Simulation summary

DFT-r2SCAN run on PdAu2Zn3 intermetallic in No. 123 finished: interband contribution to ε2 at 3 eV = 8.5, interband contribution to ε2 at 5 eV = 4.5
r2SCAN+U shifted to the HSE06 gap run on SrMg2NiF8 in Cmmm finished: long-wavelength index of refraction = 1.43, high-frequency relative permittivity = 2.06, 589 nm refractive index = 1.44, zero-frequency electronic birefringence Δn(0) = 0.016, birefringence at 589 nm = 0.017, Abbe's number = 95
r2SCAN+rVV10 run on Pb2YUS6 (lead yttrium uranium sulfide) in No. 146 finished: net spin moment = 0.00 μB per atom
DFT-r2SCAN run on CaWB4 in P6/mmm finished: reflectance at a wavelength of 450 nm = 42 %, reflectance at a wavelength of 550 nm = 42 %, reflectance at a wavelength of 633 nm = 48 %, reflectance at a wavelength of 650 nm = 49 %
DFT-r2SCAN run on ScMgAu4 intermetallic in No. 12 finished: shear modulus G = 36.7 GPa, modulus of elasticity in tension = 99.6 GPa, Poisson's coefficient ν = 0.36, ρ = 13.2 g cm⁻³, bulk modulus B = 114 GPa, universal anisotropy index A^U = 2.1
DFT-r2SCAN run on Sr2LaNi4Ga2 in C2/m finished: volume-normalized absorption cross section of a small nanosphere in water (400–700 nm) = 22 μm²/μm³, volume-normalized absorption cross section of a small nanosphere in water (700–1350 nm) = 6.2 μm²/μm³
DFT-r2SCAN run on Mg2Cu2Ga in Immm finished: number of electrons in occupied 3d states per Cu atom = 9.8, mean energy of the filled copper 3d states measured from the Fermi level = -3.47 eV, number of electrons in occupied 4s states per Ga atom = 1.5, mean energy of the filled gallium 4s states measured from the Fermi level = -6.69 eV, number of electrons in occupied 4p states per Ga atom = 3.4, mean energy of the filled gallium 4p states measured from the Fermi level = -3.12 eV
DFT-r2SCAN run on ScNi4Ga2 in Fmmm finished: Sc 3d projected DOS at the Fermi level (states/eV per Sc atom) = 0.63, Ni 3d projected DOS at the Fermi level (states/eV per Ni atom) = 0.83, Ga 4s projected DOS at the Fermi level (states/eV per Ga atom) = 0.049, Ga 4p projected DOS at the Fermi level (states/eV per Ga atom) = 0.40
DFT-r2SCAN run on O6 Pd1 Te1 Ti1 in No. 163 finished: ΔE to next VB (same spin) = 0.19 eV
r2SCAN+rVV10 run on InAl4Se7 (indium aluminum selenide) in No. 31 finished: me* = 8.00 m_e
r2SCAN+rVV10 run on Br1 Se1 Tb1 in No. 59 finished: atomic volume = 30.8 Å3/atom
DFT-r2SCAN run on Ag3Zn6Ga2 intermetallic in No. 12 finished: real dielectric function ε1(633 nm) = -30, ε2 at 633 nm = 26